BaAl2Br8 (P2/c)
functional: HSE06 hybrid DFT
calculated minimum direct energy gap: 5.51 eV
calculated electronic band gap E_g with SOC included: 5.44 eV